First-principles data

a shorted capacitor of wurtzite AlN (0001) between NiAl(110) electrodes, 8 cation planes thick, CsCl-type NiAl strained to fit the film, abrupt single-domain model, polarized from bottom to top, with one N moved from the film's outermost layer into the electrode at the top interface, one per 42 Å², neutral cell by r2SCAN+rVV10 (remark: not checked against measurements; the electrode is strained by up to 6.0%) => number of electrons that the defect gives the bottom electrode's own atoms (Bader) 0.04, number of electrons that the defect gives the top electrode's own atoms (Bader) -1.49, Bader charge of the moved N -2.21 e, depth of the moved N past the electrode's first metal plane 1.11 Å
W/o-Hf0.5Zr0.5O2/W stack in short circuit ((001)-oriented Pca2_1 film, (110)-oriented metal), 8 cation planes, ordered alloy, strained bcc tungsten electrodes, atomically sharp interfaces, single domain, cubic-fluorite-referenced polarization pointing from the bottom to the top electrode, one additional O atom between cation planes 5 and 6 from the bottom, areal density one per 79 Å², net charge zero by r2SCAN+rVV10 (remark: not checked against measurements) => number of electrons that the defect gives the bottom electrode's own atoms (Bader) -0.13, number of electrons that the defect gives the top electrode's own atoms (Bader) -0.45, Bader charge of the added O -1.28 e
Pt/o-ZrO2/Pt stack in short circuit ((001)-oriented Pca2_1 film, (110)-oriented metal), 8 cation planes thick, fcc Pt strained to fit the film, abrupt single-domain model, polarization counted from cubic fluorite, polarized from bottom to top, with one O moved from the film's outermost layer into the electrode at the top interface, one per 80 Å², neutral cell by r2SCAN+rVV10 (remark: not checked against measurements; the electrode is strained by up to 5.3%; an electrode reconstructed; the defect may be spread over several sites) => number of electrons that the defect gives the bottom electrode's own atoms (Bader) 0.00, number of electrons that the defect gives the top electrode's own atoms (Bader) 0.27, Bader charge of the moved O -0.74 e, depth of the moved O past the electrode's first metal plane 1.97 Å
Hf/o-Hf0.5Zr0.5O2/Hf stack in short circuit ((001)-oriented Pca2_1 film, (0001)-oriented metal), 8 cation planes thick, ordered alloy, hcp Hf strained to fit the film, abrupt single-domain model, polarization counted from cubic fluorite, polarized from bottom to top, with one O moved from the film's outermost layer into the electrode at the bottom interface, one per 79 Å², neutral cell by r2SCAN+rVV10 (remark: not checked against measurements; the electrode is strained by up to 5.1%) => number of electrons that the defect gives the bottom electrode's own atoms (Bader) -0.41, number of electrons that the defect gives the top electrode's own atoms (Bader) -0.10, Bader charge of the moved O -1.47 e, depth of the moved O past the electrode's first metal plane 1.23 Å
Mo/o-Hf0.5Zr0.5O2/Mo stack in short circuit ((001)-oriented Pca2_1 film, (110)-oriented metal), 8 cation planes, ordered alloy, strained bcc molybdenum electrodes, atomically sharp interfaces, single domain, cubic-fluorite-referenced polarization pointing from the bottom to the top electrode, one additional O atom between cation planes 5 and 6 from the bottom, areal density one per 79 Å², net charge zero by r2SCAN+rVV10 (remark: not checked against measurements; the added atom left the layer that it was put in; the defect may be spread over several sites) => number of electrons that the defect gives the bottom electrode's own atoms (Bader) -0.18, number of electrons that the defect gives the top electrode's own atoms (Bader) -0.33, Bader charge of the added O -1.30 e